| Crystal | System | Theory | Remark | ¹H isotropic hyperfine coupling constant [MHz] | ¹H HFCC (smallest-magnitude principal component) [MHz] | Principal ¹H hyperfine coupling constant of intermediate magnitude [MHz] | ¹H A-tensor principal value (largest by absolute value) [MHz] |
|---|---|---|---|---|---|---|---|
| a-InGaZnO (In:Ga:Zn = 1:2:1) | H atom (no metal; nearest O at 2.44 and 2.65 Å; H at 0.748 Å) at an O vacancy with two H 2.4 and 2.7 Å away (charge +1; as H2; the missing O was bonded to 1 In, 1 Ga and 1 Zn; the metals nearest to the vacant site are Ga at 2.0 Å, Zn at 2.0 Å, In at 2.9 Å, Ga at 3.1 Å and Ga at 3.2 Å) | LAK on r2SCAN geometries | not checked against measurements; a learned potential made the glass; this form is never the stable one in HSE06 | 45.3 | 42.7 | 44.5 | 48.7 |